Calculated properties

CuLuO₂ (space group R3̄m) by LDA -> E_form -2.6 eV atom⁻¹
N₅NbZr₄ (space group R3̄m) by PBEsol -> E_form -1.8 eV atom⁻¹
CoNi₂RuSi₄ (space group P4mm) by RPA@r2SCAN (remark: doubtful: it includes the strain energy of another functional's geometry) -> E_form -0.4 eV atom⁻¹
Hg2SeTe (space group I212121) by SevenNet-l3i5+D3(BJ) (machine-learned potential) -> E_form -0.1 eV atom⁻¹
Al₅As₄B₂P₃ (space group R3m) by PBEsol -> E_form -0.2 eV atom⁻¹
Ge₃SeTe₂ (space group P3m1) by vdW-DF-C09 -> E_form -0.2 eV atom⁻¹
PbZnSSe (space group Cm) by r2SCAN (remark: doubtful: it includes the strain energy of another functional's geometry) -> E_form -0.6 eV atom⁻¹
Rh3Zn2Bi (space group P-3m1) by r2SCAN -> E_form -0.3 eV atom⁻¹